Calculated properties

| compound | symmetry | system | method | remark | result | experiment |
|---|---|---|---|---|---|---|
| As₂SSe₂ | No. 166 | - | r2SCAN+rVV10 | - | layer thickness between outermost atomic planes 6.24 angstrom; strain ε of the layer when freed from the bulk -0.2 %; bulk interlayer spacing 9.25 angstrom; shortest distance between atoms in adjacent layers 3.71 angstrom | - |
| perovskite CaS₃Zr | - | Nb dopant on a Zr site, in the growth environment that most promotes this defect | r2SCAN with HSE06 band edges | further charges may be stable | formation energy with the Fermi level at midgap 0.57 eV | - |
| (0 1 0)-oriented PS₂ScSe₂ surface | No. 2 | Se-terminated, with S beneath | r2SCAN+rVV10 | - | surface energy per unit area 0.17 J m-2 | - |
| (1 0 1)-oriented B₂CCo₂Tm surface | No. 139 | terminated by half a layer of Tm, with Co beneath | r²SCAN | - | outward relaxation of surface Tm atoms relative to the slab center -0.23 angstrom | - |
| Li₃Sb₂Sm | No. 164 | O dopant on a Sb site | r2SCAN with HSE06 band edges | 4f levels left out | (1+/0) charge transition level above the VBM 0.07 eV; (1+/0) charge transition level below the CBM 0.00 eV | - |
| (1 0 1)-oriented AgCu₂S₄Sb surface | No. 121 | terminated by half a layer of Ag, with S beneath | r²SCAN | - | mean tensile surface stress (τ_11 + τ_22)/2 -0.5 N/m | - |
| (1 1 1)-oriented PdSiSr surface | No. 198 | terminated by half a layer of Sr, with Pd beneath and, on the other side, terminated by half a layer of Sr, with Si beneath | r²SCAN | - | average surface energy 1.17 J m-2; average isotropic surface stress (positive = tensile) 0.2 N/m | - |
| (1 0 0)-oriented BCa₃N₃ surface | No. 123 | terminated by half a layer of Ca₂N, with CaBN₂ beneath, from the bulk band edges | HSE06 | The ionisation energy lies outside the usual range, so it may be wrong | CBM depth below vacuum 0.65 eV | - |
| (1 0 0)-oriented CuPt₇ surface | No. 225 | Pt₃Cu-terminated, with 4 Pt beneath | r²SCAN | - | work function Φ 5.49 eV | - |
| BeTe₂Zn | No. 31 | native Be interstitial | r2SCAN+rVV10 with HSE06 band edges | - | number of unpaired spins in charge state +2 0.00; number of unpaired spins in charge state +1 1; number of unpaired spins in charge state 0 0.00; number of unpaired spins in charge state -1 1; number of unpaired spins in charge state -2 0.00 | - |
| (0 0 1)-oriented PdSi₃Y₂ surface | No. 69 | terminated by 2 Y, with PdSi beneath and, on the other side, PdSi-terminated, with 2 Si beneath | r²SCAN | - | average surface energy 1.84 J m-2; average isotropic surface stress (positive = tensile) 1.0 N/m | - |
| BaF₄Mn | No. 36 | - | r2SCAN+U | - | energy above the convex hull 0.0 meV atom⁻¹; theoretical density 4.66 g/cc | density = 4.66 g/cm³ (single crystal, X-ray density, single-crystal X-ray diffraction) |
| 4H-S₂Sn | - | Nb dopant on a Sn site, in the growth environment that most promotes this defect | r2SCAN+rVV10 with HSE06 band edges | - | formation energy with the Fermi level at midgap 0.77 eV | - |
| (112̄0)-oriented Cd₂SeTe surface | No. 160 | Cd2SeTe-terminated, with Cd2SeTe beneath | r2SCAN+rVV10 | - | outward relaxation of surface Te atoms relative to the slab center 0.44 angstrom; outward relaxation of surface Se atoms relative to the slab center -0.04 angstrom | - |
| Al₃InSb₄ | No. 215 | H at an interstitial site, in the growth environment that most promotes this defect | r2SCAN+rVV10 with HSE06 band edges | - | E_form at the VBM (q = +1) 1.41 eV; E_form at the VBM (q = -1) 2.49 eV | - |
| (0 0 1)-oriented Ba₂CaO₆U surface | No. 14 | terminated by 2 O, with CaU beneath, from the bulk band edges | HSE06 | - | CBM depth below vacuum 0.95 eV | - |
| (1 1 0)-oriented O₃RuSr surface | No. 20 | Sr-terminated, with O beneath | r²SCAN | - | outward relaxation of surface Sr atoms relative to the slab center -0.33 angstrom | - |
| SSeZn₂ | No. 160 | Zn vacancy defect, Wyckoff position 3a at (0, 0, 0.49), chemical potentials most favourable to the defect | r2SCAN with HSE06 band edges | - | formation energy with the Fermi level at midgap 1.01 eV | - |
| (0 0 1)-oriented GeIn₂S₄ surface | No. 62 | S-terminated, with S beneath, from the bulk band edges | r²SCAN | - | valence band maximum below the vacuum level 5.87 eV | - |
| BiMoS | No. 12 | - | r2SCAN+rVV10 | - | computed energy gap 0.00 eV | - |
| (101̄7)-oriented α-FeNaO₂ surface | No. 166 | terminated by half a layer of Na, with O beneath, from the bulk band edges | r2SCAN+U | - | valence band maximum below the vacuum level 4.04 eV | - |
| (1 0 0)-oriented BaMnSe₃Sr surface | No. 62 | Ba-terminated, with Se beneath, from the bulk band edges | HSE06 | - | CBM depth below vacuum 2.10 eV | - |
| monoclinic Ba₂MgO₇Si₂ | - | small electron polaron | r²SCAN | - | polaron self-trapping energy 0.05 eV; trap level below the conduction band edge 0.87 eV; distortion energy E_dist 0.82 eV | - |
| (011̄2)-oriented BaCa₆O₁₇P₄ surface | No. 166 | terminated by 2 O, with Ca beneath, from the bulk band edges | HSE06 | - | valence band maximum below the vacuum level 5.90 eV | - |
| NbS₂Sn | No. 194 | neutral Nb vacancy defect, Nb-rich | r²SCAN | - | unrelaxed E_form 5.37 eV; Δμ_tot 0.0 Bohr magnetons | - |
| BaO₈P₂Pd | No. 12 | Cr dopant on a Pd site | r2SCAN with HSE06 band edges | further charges may be stable | spectral width of the emission at T = 300 K (e⁻ capture, initial q = +1) 0.47 eV | - |
| Co₀.₅Ni₀.₅Ta₂O₆ | No. 136 | chemically disordered alloy | r2SCAN+U | - | E_form -2.81 eV per atom | - |
| (1 0 0)-oriented In₅RhTb surface | No. 123 | terminated by half a layer of In, with TbRhIn₂ beneath | r²SCAN | - | surface energy per unit area 1.02 J m-2 | - |
| AlBaFO₄Sr₂ | No. 140 | Mg dopant on an Al site | r2SCAN with HSE06 band edges | further charges may be stable | zero-phonon energy for electron capture at a centre of charge 0 4.77 eV; reorganization energy for electron capture by the q = 0 defect 1.26 eV; mean phonon energy E_ph for capture of an electron by the 0 charge state 52 meV; lower limit of the Huang-Rhys parameter for electron capture at q = 0 24.4; classical electron capture barrier for charge state 0 2.43 eV; peak emission energy E_em for electron capture at charge 0 (if radiative) 3.51 eV | - |
| S₄SrY₂ | No. 63 | Li dopant on a Sr site, in the growth environment that most promotes this defect | r2SCAN+rVV10 with HSE06 band edges | - | formation energy with the Fermi level at midgap 0.86 eV | - |
| (011̄2)-oriented O₁₂S₃Y₂ surface | No. 167 | O-terminated, with SO₂ beneath, from the bulk band edges | r²SCAN | - | CBM depth below vacuum 1.85 eV | - |
| reidite (ZrSiO4) | I41/a | Si vacancy | r2SCAN with HSE06 band edges | further charges may be stable | (3+/2+) charge transition level above the VBM 0.63 eV; (3+/2+) charge transition level below the CBM 5.35 eV; (2+/1+) charge transition level above the VBM 1.33 eV; (2+/1+) charge transition level below the CBM 4.65 eV; (1+/1−) charge transition level above the VBM 1.85 eV; (1+/1−) charge transition level below the CBM 4.13 eV | - |